{"compound": "KLuO2", "space_group": "R-3m", "system": "(11-20) surface, 6.7 Å film", "method": "GGA-PBEsol", "ionization energy [eV]": 3.7}
{"compound": "Mg2ZnN2", "space_group": "I4/mmm", "system": "(110) surface, 11.1 Å film", "method": "DFT-LDA", "remark": "doubtful: the cell isn't fully relaxed", "ionization energy [eV]": 4.5}
{"compound": "SrCa2Te3", "space_group": "Immm", "system": "(010) surface, 9.6 Å film", "method": "GGA-PBEsol", "ionization energy [eV]": 4.6}
{"compound": "ZrTi3Se8", "system": "two-dimensional (2D) nanosheet", "method": "HSE06 hybrid DFT", "ionization energy [eV]": 5.6}
{"compound": "MgHg3SeTe3(11-20) surface", "space_group": "#160", "system": "11.3 Å thick", "method": "r2SCAN+D4", "ionization energy [eV]": 5.4}
{"compound": "Al2MoO6(001) surface", "space_group": "#136", "system": "4.3 Å thick", "method": "WC", "ionization energy [eV]": 5.7}
{"compound": "Mg2VBr6", "space_group": "C2/m", "system": "sheet, 2 layers", "method": "HSE06+D3(BJ)", "ionization energy [eV]": 6.5}
{"compound": "Al2BAs3(100) surface", "space_group": "#119", "system": "7.5 Å thick", "method": "DFT-LDA", "ionization energy [eV]": 5.0}